Simulation summary

compound & space group & system & theory & result \\
\hline
Ge2Si3 & Imm2 & -0.5% [001] uniaxial strain & r2SCAN meta-GGA & maximum first-shell Si–neighbour separation r_max 2.398 angstrom; mean lateral strain ε_lat 0.128 % \\
Sn3N4 & I-43d & - & PET-OMAD-S (machine-learned potential) & average volume per atom 14.7 Å3/atom \\